Calculated properties

gamma-eucryptite (LiAlSiO4) (Pc) was studied in r2SCAN meta-GGA, where its r.m.s. amplitude of vibration of silicon parallel to the a axis at 298 K equals 0.071 Å, its rms vibrational amplitude of Si in the b direction at 298 K equals 0.068 Å, its rms displacement of Si along c at 298 K equals 0.073 Å, its r.m.s. amplitude of vibration of oxygen parallel to the a axis at 298 K equals 0.090 Å, its rms vibrational amplitude of O in the b direction at 298 K equals 0.088 Å and its rms displacement of O along c at 298 K equals 0.092 Å. BaNdCuO2(BO3) (P4bm) was studied in r2SCAN meta-GGA, where its rms displacement of B along c at 298 K equals 0.075 Å, its root mean square atomic displacement (B, ⊥ c, 298 K) equals 0.074 Å, its rms displacement of O along c at 298 K equals 0.101 Å and its root mean square atomic displacement (O, ⊥ c, 298 K) equals 0.087 Å. C8H10O8P2U (P21/c) was studied in r²SCAN+rVV10, where its r.m.s. amplitude of vibration of carbon parallel to the a axis at 298 K equals 0.116 Å, its rms vibrational amplitude of C in the b direction at 298 K equals 0.139 Å, its rms displacement of C along c at 298 K equals 0.143 Å, its r.m.s. amplitude of vibration of phosphorus parallel to the a axis at 298 K equals 0.105 Å, its rms vibrational amplitude of P in the b direction at 298 K equals 0.131 Å and its rms displacement of P along c at 298 K equals 0.119 Å. LaC6N9 (Cmcm) was studied in r2SCAN meta-GGA, where its r.m.s. amplitude of vibration of lanthanum parallel to the a axis at 298 K equals 0.081 Å, its rms vibrational amplitude of La in the b direction at 298 K equals 0.113 Å, its rms displacement of La along c at 298 K equals 0.119 Å, its r.m.s. amplitude of vibration of carbon parallel to the a axis at 298 K equals 0.126 Å, its rms vibrational amplitude of C in the b direction at 298 K equals 0.143 Å and its rms displacement of C along c at 298 K equals 0.147 Å. MnCu2SiS4 (I-42m) was studied in r2SCAN meta-GGA, where its rms displacement of Cu along c at 298 K equals 0.125 Å, its root mean square atomic displacement (Cu, ⊥ c, 298 K) equals 0.122 Å, its rms displacement of Mn along c at 298 K equals 0.127 Å, its root mean square atomic displacement (Mn, ⊥ c, 298 K) equals 0.105 Å, its rms displacement of Si along c at 298 K equals 0.084 Å and its root mean square atomic displacement (Si, ⊥ c, 298 K) equals 0.085 Å. Within r²SCAN+U, Ni3Mg2O8 (C2/m) is found to have a r.m.s. amplitude of vibration of magnesium parallel to the a axis at 298 K of 0.074 Å, an rms vibrational amplitude of Mg in the b direction at 298 K of 0.071 Å, an rms displacement of Mg along c at 298 K of 0.081 Å, a r.m.s. amplitude of vibration of nickel parallel to the a axis at 298 K of 0.060 Å, an rms vibrational amplitude of Ni in the b direction at 298 K of 0.053 Å and an rms displacement of Ni along c at 298 K of 0.054 Å. ErCsSiS4 (P212121) was studied in r²SCAN+rVV10, where its r.m.s. amplitude of vibration of silicon parallel to the a axis at 298 K equals 0.098 Å, its rms vibrational amplitude of Si in the b direction at 298 K equals 0.095 Å, its rms displacement of Si along c at 298 K equals 0.105 Å, its r.m.s. amplitude of vibration of sulfur parallel to the a axis at 298 K equals 0.110 Å, its rms vibrational amplitude of S in the b direction at 298 K equals 0.109 Å and its rms displacement of S along c at 298 K equals 0.112 Å. KFeH2P2O6 (P63mc) was studied in r²SCAN+U, where its rms displacement of K along c at 298 K equals 0.136 Å, its root mean square atomic displacement (K, ⊥ c, 298 K) equals 0.141 Å, its rms displacement of Fe along c at 298 K equals 0.110 Å, its root mean square atomic displacement (Fe, ⊥ c, 298 K) equals 0.074 Å, its rms displacement of H along c at 298 K equals 0.122 Å and its root mean square atomic displacement (H, ⊥ c, 298 K) equals 0.179 Å. Within r2SCAN meta-GGA, Mg2ZnWN4 (I-42m) is found to have an rms displacement of Mg along c at 298 K of 0.075 Å, a root mean square atomic displacement (Mg, ⊥ c, 298 K) of 0.075 Å, an rms displacement of Zn along c at 298 K of 0.085 Å, a root mean square atomic displacement (Zn, ⊥ c, 298 K) of 0.077 Å, an rms displacement of W along c at 298 K of 0.056 Å and a root mean square atomic displacement (W, ⊥ c, 298 K) of 0.055 Å. Within r²SCAN+rVV10, Si2Se (Cmcm) is found to have a r.m.s. amplitude of vibration of silicon parallel to the a axis at 298 K of 0.096 Å, an rms vibrational amplitude of Si in the b direction at 298 K of 0.116 Å, an rms displacement of Si along c at 298 K of 0.083 Å, a r.m.s. amplitude of vibration of selenium parallel to the a axis at 298 K of 0.138 Å, an rms vibrational amplitude of Se in the b direction at 298 K of 0.115 Å and an rms displacement of Se along c at 298 K of 0.086 Å. Within r2SCAN meta-GGA, RbLi2Ga2B3O9 (P2/c) is found to have a r.m.s. amplitude of vibration of gallium parallel to the a axis at 298 K of 0.101 Å, an rms vibrational amplitude of Ga in the b direction at 298 K of 0.073 Å, an rms displacement of Ga along c at 298 K of 0.093 Å, a r.m.s. amplitude of vibration of boron parallel to the a axis at 298 K of 0.101 Å, an rms vibrational amplitude of B in the b direction at 298 K of 0.079 Å and an rms displacement of B along c at 298 K of 0.090 Å. Within r²SCAN+rVV10, AuCsCl4 (C2/c) is found to have a r.m.s. amplitude of vibration of chlorine parallel to the a axis at 298 K of 0.211 Å, an rms vibrational amplitude of Cl in the b direction at 298 K of 0.194 Å and an rms displacement of Cl along c at 298 K of 0.220 Å.